Computed values

Formula & Space group & System & Method & Remark & Result \\
\hline
amorphous ternary oxide containing gallium and zinc in a mole ratio of 1 to 5 & - & 11 O atoms (those within 4 Å of the defect) at an O vacancy (charge 0; the missing O was bonded to 1 Ga and 2 Zn; nearest metals Ga at 1.6 Å, Zn at 1.6 Å, Zn at 1.7 Å, Zn at 3.2 Å and Ga at 3.3 Å) & DFT (r2SCAN) & not checked against measurements; a learned potential made the glass & average O 1s XPS binding-energy shift (initial-state approximation, referenced to the same atoms without the defect) 0.01 eV \\
one V atom on free-standing monolayer 1H-WSe2 with one W vacancy & - & where it lands from above, in a periodic sheet of 80 atoms & HSE06+rVV10 on r2SCAN+rVV10 geometries & - & energy of the highest occupied state referenced to the atom-side vacuum level -5.03 eV; energy of the lowest unoccupied state referenced to the atom-side vacuum level -4.32 eV \\
single Ni_Si defect 3.2 Å beneath the Si-terminated Mo3Si(110) surface & - & - & RPBE on rescaled rev-vdW-DF2 geometries & the same calculation in rev-vdW-DF2 missed its lab check on pure metals & energy of substituting an atom from ferromagnetic solid nickel for silicon, with the removed atom going to solid silicon 1.06 eV \\
clean (110) surface of molybdenum & - & surface Mo atom (bonded to 10 Mo, and to Si of the adsorbate; 0.1 Å above the adsorbate-free surface's top heavy atom) beside the adsorbed product of the step SiH2Cl2 → SiH2Cl* + Cl*, adsorbed at an areal density of 0.89/nm² & r2SCAN ΔSCF on r2SCAN+rVV10 geometries & its lab check passed, but had no case like this; the product may have lower forms & Mo 3d5/2 core-level binding energy (CLBE, Fermi-level reference, aligned to one measured peak) 227.66 eV; ΔBE(Mo 3d5/2) vs. the substrate peak -0.23 eV; initial-state part of BE(Mo 3d5/2) − BE(substrate Mo 3d5/2) -0.14 eV; Mo 3d5/2 core-level shift from the substrate line (final-state part only) -0.09 eV \\
monoclinic HfO2 & P21/c & Cu on Hf's site, charge 0, spin 1/2, about C1 symmetry, nucleus: O with 1 Cu at 1.86 Å and 2 Hf at 2.13 to 2.17 Å, 2.77 Å from the atom with the most spin & hybrid DFT (HSE06) & a lower, rearranged state exists & isotropic hyperfine parameter a for ¹⁷O -6.80 MHz; ¹⁷O anisotropic HFCC A_aniso (A∥ = A_iso + 2A_aniso) -4.32 MHz; ¹⁷O quadrupolar coupling constant CQ -7.26 MHz; asymmetry parameter η 0.48; Voronoi atomic spin population ρ 0.025 electrons; s-orbital spin population in the atom's PAW sphere 0.001 electrons \\
amorphous Ga-Zn oxide (Ga:Zn = 2:1) & - & Ga atom (bonded to 5 O; 3.91 Å from the defect) at an O vacancy holding one H (charge +1; as H on metal; the missing O was bonded to 3 Ga; nearest metals Ga at 1.8 Å, Ga at 2.0 Å, Ga at 2.3 Å, Zn at 3.2 Å and Ga at 3.3 Å) & LAK on r2SCAN geometries & such values missed their lab check; a learned potential made the glass & C_Q(⁷¹Ga) -18.1 MHz \\
gas-phase reaction CH3C(O)CHCO → OCCHCO + CH3 & - & - & ωB97M-V//PBE0-D3(BJ) & not checked against measurements & reaction enthalpy at 298 K 355.9 kJ mol⁻¹ \\
the gas-phase ligand exchange BBr3 + AlCl3 → BBr2Cl + AlBrCl2 & - & - & ωB97X-D3(BJ) & - & S(products) − S(reactants) at 298 K and 1 bar 18.0 J/(mol K); reaction zero-point energy change ΔE_ZPE 0.5 kJ mol⁻¹ \\